DFT results

crystal; functional; energy from the start [eV]
Si: silicon with 1 O and 3 H added, in charge state −1, structure 8cc75f; PBEsol; -1.47